DFT results

Task: estimate the vdW-DF-C09 result for the (100) surface of BaAg2SnS2Se2 (space group C2) (12.3 Å film).
Answer: electron affinity 4.15 eV

Task: estimate the BEEF-vdW result for the (11-20) surface plane of AlBNP (space group P3m1, No. 156) (thickness t = 6.3 Å).
Answer: electron affinity 3.53 eV

Task: estimate the PBEsol result for the (11-20) surface plane of MgZn3Se3Te (space group R3m, No. 160) (thickness t = 6.2 Å).
Answer: electron affinity 3.61 eV

Q: What does PBEsol give for the (10-10) surface plane of hexagonal CdSe (thickness t = 3.7 Å)?
A: The electron affinity is 3.89 eV.
As measured, CdSe (P63mc) has an electron affinity of 4.95 eV (approximate value).

Task: estimate the LDA result for the (100) surface plane of Y2Sc2AlN5 (space group C2/m, No. 12) (thickness t = 18.8 Å).
Answer: electron affinity 3.11 eV

Q: What does r²SCAN give for the (010) surface plane of PbSnS2 (space group C2/m, No. 12) (thickness t = 8.2 Å)?
A: The electron affinity is 3.27 eV.

Task: estimate the PBEsol result for the (010) surface plane of SrAgCrTe3 (space group P21/m, No. 11) (thickness t = 8.4 Å).
Answer: electron affinity 4.19 eV

Task: estimate the HSE06 result for the (110) surface plane of Fr5Br2I3 (space group C2/m, No. 12) (thickness t = 5.1 Å).
Answer: electron affinity 1.83 eV

Task: estimate the r²SCAN result for the (110) surface plane of Cs3H2F (space group I4/mmm, No. 139) (thickness t = 12.2 Å).
Answer: electron affinity 0.33 eV

Q: What does PBEsol give for the (110) surface plane of NaCuC2 (space group P4/mmm, No. 123) (thickness t = 10.5 Å)?
A: The electron affinity is 4.00 eV.

Task: estimate the HSE06 result for the (10-10) surface plane of Sr2CaO3 (space group P-3m1, No. 164) (thickness t = 12.3 Å).
Answer: electron affinity 1.77 eV

Task: estimate the r²SCAN result for the (010) surface plane of MgCd2Zn2S5 (space group Imm2, No. 44) (thickness t = 7.9 Å).
Answer: electron affinity 3.78 eV

Task: estimate the r²SCAN result for the (110) surface of Ti2RuNiSb2 (space group I-42d) (10.6 Å film).
Answer: electron affinity 4.07 eV

Q: What does PBEsol give for a (100) film of K2NaNbSe4 (about 12 Å thick (on the ordered crystal's own axes), with S for the outermost Se)?
A: The electron affinity is 3.79 eV.

Q: What does r²SCAN give for the (010) surface plane of RhAsS (space group Pca21, No. 29) (thickness t = 17.3 Å)?
A: The electron affinity is 4.64 eV.

Task: estimate the HSE06 result for the (001) surface plane of Ca2BiF (space group P21/c, No. 14) (thickness t = 6.9 Å).
Answer: electron affinity 2.27 eV